{"compound": "CdAl2Te4", "space_group": "Pc", "method": "r2SCAN+rVV10", "theoretical density [g cm⁻³]": 4.98, "cohesion energy [eV atom⁻¹]": 3.24, "measured": "CdAl2Te4 (defect chalcopyrite, I-4): density = 5.1 g/cm³ (structure uncertain)"}
{"compound": "TiAl4C4", "space_group": "P-3m1", "system": "(0001) surface", "method": "r²SCAN", "γ_surf [J m-2]": 1.13}
{"compound": "Th3Te", "space_group": "P4/nmm", "method": "r²SCAN", "bulk modulus K [GPa]": 61}
{"compound": "Si2O3Cl2", "space_group": "C2", "method": "r2SCAN+rVV10", "net magnetic moment μ [Bohr magnetons per atom]": 0.00}
{"compound": "CaHf2N3", "space_group": "P-3m1", "method": "r²SCAN", "mean atomic volume [Å3/atom]": 12.5}
{"compound": "Rb2TeO2F4", "space_group": "I4/mmm", "method": "HSE06", "theoretical Eg [eV]": 5.31}
{"compound": "Li3AlVS4", "space_group": "P2_1/m", "method": "r2SCAN+rVV10", "theoretical density [g cm⁻³]": 2.45, "cohesion energy [eV atom⁻¹]": 4.22}
{"compound": "GeSi5", "space_group": "C2", "method": "HSE06", "theoretical Eg [eV]": 2.03}
{"compound": "ZnCl2", "space_group": "P42/mnm", "method": "an optimally tuned hybrid (PBE-based, with a spin-orbit correction)", "theoretical energy difference ΔEg between the smallest direct and fundamental band gaps using the optimally tuned (OT) hybrid [eV]": 0.00}
{"compound": "SmPd2Pb", "space_group": "P6_3/mmc", "system": "(11-21) face", "method": "r²SCAN", "E_vac − EF [eV]": 3.81}
{"compound": "Ta5C3N3", "space_group": "C2/m", "method": "r²SCAN", "mean atomic volume [Å3/atom]": 11.5}
{"compound": "YPt5Si", "space_group": "P4/mmm", "system": "(111) face", "method": "r²SCAN", "γ_surf [J m-2]": 1.87}
{"compound": "Li2Zn2GaAlAs4", "space_group": "I-42m", "system": "(103) face", "method": "r²SCAN", "γ_surf [J m-2]": 0.76}
{"compound": "NaPd4", "space_group": "I4/m", "method": "r²SCAN", "modulus of rigidity (G) [GPa]": 42, "E [GPa]": 114}
{"compound": "LaMg2Ni9", "space_group": "R-3m", "system": "(11-20) surface", "method": "r²SCAN", "E_vac − EF [eV]": 3.76}
{"compound": "GdW17S36", "space_group": "P-6m2", "method": "r2SCAN+rVV10", "theoretical density [g cm⁻³]": 7.40, "decomposition energy (negative if stable) [meV atom⁻¹]": 81, "cohesion energy [eV atom⁻¹]": 5.67, "electronic density of states at the Fermi level N(EF) [per eV per atom]": 0.12}
{"compound": "Au6Ga2Al", "space_group": "P-62m", "system": "spin-restricted", "method": "r²SCAN", "mean atomic volume [Å3/atom]": 16.9}
{"compound": "Ag2ZnSnTe3S", "space_group": "Cm", "method": "r2SCAN+rVV10", "enthalpy of formation [eV atom⁻¹]": -0.26}
{"compound": "Ir6BeGa4Al", "space_group": "P2_1", "system": "(010) face", "method": "r²SCAN", "γ_surf [J m-2]": 1.90}
{"compound": "LuTe3 (lutetium tritelluride)", "space_group": "P2_1/c", "method": "r2SCAN+rVV10", "theoretical density [g cm⁻³]": 6.92, "decomposition energy (negative if stable) [meV atom⁻¹]": 109, "cohesion energy [eV atom⁻¹]": 3.88, "electronic density of states at the Fermi level N(EF) [per eV per atom]": 0.14}
{"compound": "Ba3ZnO", "space_group": "I4/mcm", "system": "(100) face", "method": "r²SCAN", "remark": "on (100), N next to Ba, H to O", "adsorption energy ΔE_ads of NH3 dissociated into neighboring fragments, calculated with r2SCAN [eV]": -0.62}
{"compound": "dolomite-type MgSn(BO3)2", "method": "HSE06", "enthalpy of formation [eV atom⁻¹]": -2.38}
{"compound": "Ru2PtGa4", "space_group": "I4/mmm", "system": "(001) face", "method": "r²SCAN", "E_vac − EF [eV]": 3.45}
{"compound": "NiCuBi6", "space_group": "Pmn2_1", "system": "(032) face, spin-restricted", "method": "r²SCAN", "γ_surf [J m-2]": 0.23}